We ran PBEsol ΔSCF on HSE06 geometries on an O atom (bonded to 2 Al at 1.88 to 1.93 Å and 1 Ge at 1.89 Å; 3.4 Å from the defect's centre; 1.2 Å into the amorphous Al2O3 from the interface) at a Ge dangling bond (backed by three Ge) with N in place of the Ge (charge 0; 1.1 Å into the Ge from the interface) in a stack of Al2O3 layer on the (001) surface of germanium (remark: atoms' shifts narrowly missed their lab check; one small model of the interface) and found that its ΔBE(O 1s) vs. the interior mean of defect-free amorphous Al2O3 is -0.53 eV, its O 1s core-level shift in the initial-state approximation, relative to the average for atoms inside the amorphous Al2O3 in the absence of the defect is 0.59 eV and its O 1s binding energy shift arising from final-state effects, relative to the average line inside the amorphous Al2O3 in the absence of the defect is -1.12 eV.

We ran HSE06 ΔSCF on r2SCAN geometries on the O atom (of those within 4 Å) whose 1s level changes most at an O vacancy (charge +2) in amorphous In-Ga-Zn oxide (In:Ga:Zn = 1:1:2) (remark: not checked against measurements; a learned potential made the glass; without the cell's charged background, about 0.2 eV higher per unit of positive charge; some sites aren't minima in HSE06; most sites include a lasting rearrangement of the glass) and found that its average O 1s binding energy shift of 35 sites with respect to the O average in the defect-free film is 0.35 eV, its O 1s BE shift vs. the defect-free film's O mean (lowest of 35 sites) is -0.96 eV, its shift in O 1s core-electron binding energy (ΔCEBE) from the O average of the film without defects, maximum of 35 sites is 1.14 eV, its site-averaged oxygen 1s core-electron binding energy shift (ΔCEBE) for the 3 sites bonded to 1 gallium and 2 zinc atoms, relative to the oxygen mean in the defect-free film is 0.17 eV, its site-averaged oxygen 1s core-electron binding energy shift (ΔCEBE) for the 5 sites bonded to 1 gallium and 3 zinc atoms, relative to the oxygen mean in the defect-free film is 0.76 eV and its site-averaged oxygen 1s core-electron binding energy shift (ΔCEBE) for the 3 sites bonded to 2 indium and 2 zinc atoms, relative to the oxygen mean in the defect-free film is 0.34 eV.